Q: What does r2SCAN+U give for TiVO₃ (space group R3c)?
A: The average volume per atom is 10.4 Å³ per atom.

Q: What does r2SCAN+rVV10 give for Mg2WSe5 (space group P21/c)?
A: The average volume per atom is 22.8 Å³ per atom.

Task: estimate the r²SCAN result for W2CrCu3 (space group Pma2).
Answer: average volume per atom 13.4 Å³ per atom

Q: What does r²SCAN give for RbNaCoMnSe₃ (space group C2/m)?
A: The average volume per atom is 27.0 Å³ per atom.